Calculated properties

reaction hfac* → CHC(CF3)O* + CF3CO* on Rh(100), hfac: hexafluoroacetylacetonate by RPBE//rev-vdW-DF2 → forward barrier E<sub>a</sub>,fwd, referenced to the adsorbed reactant 0.63 eV